Calculated properties

Task: estimate the r2SCAN+rVV10 with HSE06 band edges result for Cu2HgGeS4(103) [I-42m] on CuGaSe2(103) [I-42d].
Answer: VBO (Cu2HgGeS4 relative to CuGaSe2) -0.178 eV and CBO (Cu2HgGeS4 relative to CuGaSe2) -0.458 eV

Task: estimate the a dielectric-dependent hybrid with spin–orbit coupling result for the LaScO3/Ag0.5K0.5TaO3 interface on a (001) Ag0.5K0.5TaO3 substrate.
Answer: VBO (LaScO3 relative to Ag0.5K0.5TaO3) -0.203 eV, calculated band gap Eg of LaScO3 6.21 eV and calculated band gap Eg of Ag0.5K0.5TaO3 3.58 eV

Task: estimate the r2SCAN+rVV10 result for a NbC(100) [Fm-3m]/CuGaS2(101) [I-42d] junction (remark: this method failed a lab check: work of separation).
Answer: work of separation 0.960 J/m2

Q: What does r2SCAN+rVV10 give for a Pt(110) [Fm-3m]/ZnAl2O4(110) [Fd-3m] junction?
A: The minimum interfacial distance is 2.05 Å and the dipole-induced potential shift at the interface is -0.105 eV.